| Formula | Case | Method | Remark | Result |
|---|---|---|---|---|
| gas-phase reaction Ni(CO)3(PMe3) → Ni(CO)2(PMe3) + CO | - | r2SCAN-D4//PBE0-D3(BJ) | this method missed its lab check | bond dissociation energy at 298 K (as an enthalpy) 157.1 kJ mol⁻¹ |
| HfF₄(100) with one added HfF₄ unit | reaction Hf* + 4 F* + HI(g) → HfF3I(g) + HF(g) at the added Hf atom (originally bonded to 6 F), 1.52 nm² slab cell | r2SCAN+rVV10 | this method missed its lab check on which materials etch | ΔE_rxn per atom removed (overall reaction) 2.43 eV |
| Pca2_1 ZrO₂ (011) slab in vacuum (4 cation layers) | polar axis [001], no adsorbates, faces labeled by the initial (as-cut) polarization direction | r2SCAN+rVV10 | not checked against measurements; the film left that phase as it relaxed, and what it became depends on the search | d_1,2 (cation layers numbered from the P+ surface) 1.079 Å; d_2,3 (cation layers numbered from the P+ surface) 2.644 Å; d_3,4 (cation layers numbered from the P+ surface) 1.078 Å |
| amorphous InGaZnO₄ quenched at 270 K/ps | O atom (bonded to 3 In and 1 Ga; to 2 In and 1 Ga without the defect; 3.25 Å from the defect) at an O vacancy (charge +2; the missing O was bonded to 2 In and 1 Ga; nearest metals In at 2.6 Å, In at 2.6 Å, Zn at 2.8 Å, In at 2.9 Å and Ga at 3.1 Å) | HSE06 on r2SCAN geometries | such values missed their lab check; a learned potential made the glass | ¹⁷O quadrupole coupling C_Q (eQV_zz/h) 4.38 MHz |